Within LAK on r2SCAN geometries, an O vacancy holding one H (charge 0; as H on metal; the missing O was bonded to 3 In; nearest metals In at 2.1 Å, In at 2.2 Å, In at 2.3 Å, Ga at 3.0 Å and Zn at 3.4 Å) in amorphous In-Ga-Zn oxide (In:Ga:Zn = 4:2:3) (remark: not checked against measurements; a learned potential made the glass; it may ionize in a larger cell; this form is never the stable one in HSE06) is found to have a standard deviation of the whole ESR pattern from In, Ga and H hyperfine splittings of 620.6 mT, a standard deviation of the whole ESR pattern from In, Ga and H hyperfine splittings (without the nucleus that adds most) of 21.8 mT and a participation ratio of the spin (as a share of a cell of about 170 atoms) of 0.038.

Within r2SCAN, an O vacancy with one H 2.1 Å away (charge 0; as H on metal; the missing O was bonded to 2 In and 1 Zn; the metals nearest to the vacant site are In at 2.1 Å, In at 2.1 Å, Zn at 2.4 Å, Zn at 3.6 Å and Zn at 3.6 Å) in a-InGaZnO4 at a low density of 5.53 g/cm³ (remark: not checked against measurements; a learned potential made the glass; the structure isn't a minimum in HSE06; it may ionize in a larger cell; this form is never the stable one in HSE06) is found to have a standard deviation of the whole ESR pattern from In, Ga and H hyperfine splittings of 372.8 mT, a standard deviation of the whole ESR pattern from In, Ga and H hyperfine splittings (without the nucleus that adds most) of 146.9 mT and a participation ratio of the spin (as a share of a cell of about 170 atoms) of 0.052.